{"formula": "Fe3Ni2", "sg": "No. 123", "xc": "DFT-PBEsol", "ΔHf [eV atom⁻¹]": -0.02}